Simulation summary

| Formula | Space group | Case | Theory | Remark | Result |
|---|---|---|---|---|---|
| InAl$_4$SbAs$_4$ | #160 | -1% (11$\bar{2}$0) biaxial strain | PET-OMAD-S (machine-learned potential) | without LO-TO splitting | highest-frequency Γ mode without LO–TO splitting 369 cm^-1 |
| YRuCu | #74 | - | DFT-HSE06 | - | calculated bandgap energy 0.00 eV |
| Rb3AlGa2Bi3H3 | R3 | - | DFT-HSE06 | - | conduction-band effective mass 0.04 mₑ |
| PbZnS$_2$ | #31 | at a pressure of 2 GPa | r2SCAN+rVV10 | - | d$_{max}$ from S to its first coordination shell 2.992 angstrom; ΔV/V$_0$ -6.805 % |